Calculated properties

1. K2TiO3 (Cmcm), Cs substituting for K, 1 in 12: N12-SX calculated widest gap near the Fermi level 5.312 eV, calculated gap between filled and empty levels 5.312 eV